Computed values

Within r2SCAN+rVV10, W2Re2S4TeSe3 in Pm (remark: doubtful: it includes the strain energy of another functional's geometry) is found to have a mixing enthalpy with respect to Pm WReS2Se2 and Pm WReS2Te2 of -0.195 meV atom⁻¹.